Computed values

Compound & Symmetry & System & Method & Remark & Result \\
\hline
half-Heusler YNiBi & F$\bar{4}$3m, cubic & - & DFT-HSE06 & - & computed maximum bandgap in the neighbourhood of the Fermi energy 0.327 eV; computed energy separation between the highest filled and lowest empty states 0.327 eV \\
TiMo$_{2}$ & Fmmm, orthorhombic & - & DFT (LDA) & - & computed E$_{g}$ 0.0 eV \\
BiSbTe2 & P3m1 & neutral Bi vacancy (site 2 of 3), 36-atom cell, from the pure elements & r2SCAN+D3(BJ) & doubtful: it includes the strain energy of another functional's geometry & defect formation enthalpy ΔH$_{f}$ 1.6 eV \\
altaite (lead monotelluride) & - & (0 0 1) face, 9.6 Å thick & DFT (LDA) & doubtful: it includes the strain energy of another functional's geometry & surface energy σ 0.4 J/m^2 \\
Li$_{4}$MgBi$_{3}$ & I4/mmm, tetragonal & - & DFT-PBE & doubtful: the cell and its end members may not have kept one structure & ΔH$_{mix}$ relative to LiBi (P4/mmm) and LiMg (P4/mmm) -27.44 meV per atom \\
Ge$_{3}$Si$_{3}$N$_{8}$ & P$\bar{6}$, hexagonal & neutral $\mathrm{V_{Ge}}$, 28-atom host supercell & DFT-HSE06 & - & computed maximum bandgap in the neighbourhood of the Fermi energy 1.793 eV; computed energy separation between the highest filled and lowest empty states 1.617 eV; total magnetization of the cell 4 μB; largest atomic spin magnetic moment 0.625 μB \\
InGa$_{2}$As$_{3}$ & Cm, monoclinic & - & DFT-PBE & - & length of lattice vector a 7.223 Å; unit cell dimension b 12.49 Å; lattice parameter c 4.160 Å \\
MnP-type platinum monosilicide & - & $\mathrm{As_{Si}}$, sublattice concentration 1/16 & PET-OMAD-S (machine-learned potential) & - & ΔE$_{sub}$ 1.2 eV \\
Cd$_{4}$SeTe$_{3}$ (0 1 0) surface & Cm, monoclinic & 11.5 Å thick & MACE-MPA-0 (machine-learned potential) & - & surface energy σ 0.2 J/m^2 \\
L21-Ni$_{2}$TiAl & - & neutral $\mathrm{V_{Ti}}$, 32 atoms per supercell, pure elements as reference & MACE-MPA-0 (machine-learned potential) & - & defect formation enthalpy ΔH$_{f}$ 2.5 eV \\
SnBiInTe$_{4}$ & R3m, rhombohedral & two-dimensional crystal, 1-layer slab & DFT (LDA) & - & cleavage energy 0.4 J/m^2 \\
MgHg3Ge2Se8 & C2 & - & WC & doubtful: it includes the strain energy of another functional's geometry & ΔH$_{mix}$ relative to Hg$_{2}$GeSe$_{4}$ (I$\bar{4}$) and Mg$_{2}$GeSe$_{4}$ (I$\bar{4}$) -0.528 meV per atom \\
NbVO$_{4}$ & I4$_{1}$md, tetragonal & - & DFT-PBEsol & - & length of lattice vector a 6.625 Å; lattice parameter c 5.888 Å \\
MnP-type nickel monosilicide (0 0 1) surface & - & 11.3 Å thick & DFT (LDA) & - & electronic density of states near the Fermi level (within about 0.2 eV) 0.406 states/eV per atom \\
LiZnPTe$_{4}$ & I$\bar{4}$, tetragonal & - & DFT-PBEsol & - & length of lattice vector a 6.507 Å; lattice parameter c 9.958 Å; crystal density 4.834 g/cm³; average nearest-neighbor distance 2.527 Å; Te–neighbour distance averaged over the 3 closest atoms 2.606 Å \\
CdZnPF & P-6m2 & - & DFT (LDA) & - & length of lattice vector a 4.036 Å; lattice parameter c 5.019 Å \\
aluminum orthoniobate & Cmc2$_{1}$, orthorhombic & - & DFT-PBE & - & formation energy per atom -2.6 eV per atom \\
W$_{4}$BO (1 0 0) surface & I$\bar{4}$m2, tetragonal & 8.7 Å thick & RPBE & - & electronic density of states near the Fermi level (within about 0.2 eV) 0.515 states/eV per atom \\
Ga$_{2}$AsSb & P3m1, trigonal & $\mathrm{Ge_{Sb}}$, sublattice concentration 1/9 & DFT-PBEsol & - & computed energy separation between the highest filled and lowest empty states 0.000 eV \\
Al2AsP & P-4m2 & - & DFT (LDA) & doubtful: it includes the strain energy of another functional's geometry & ΔH$_{mix}$ relative to AlP (F$\bar{4}$3m) and AlAs (F$\bar{4}$3m) 6.291 meV per atom \\
SnGeN$_{2}$ (0 1 0) surface & Ima2, orthorhombic & 11.7 Å thick & SCAN & doubtful: it includes the strain energy of another functional's geometry & surface energy σ 1.2 J/m^2 \\
rutile-type ruthenia & - & $\mathrm{F_{O}}$, sublattice concentration 1/16 & DFT-PBEsol & - & electronic density of states near the Fermi level (within about 0.4 eV) 0.622 states/eV per atom \\
HfNbC2 & P4/mmm & - & DFT-PBE & - & electronic density of states near the Fermi level (within about 0.2 eV) 0.303 states/eV per atom; Fermi-surface average of v$_{F}$ 6.949 10⁵ m/s \\
Cu$_{5}$Al (0 0 1) surface & P2/m, monoclinic & 6.3 Å thick & EAM (force field) & - & surface energy σ 1.3 J/m^2 \\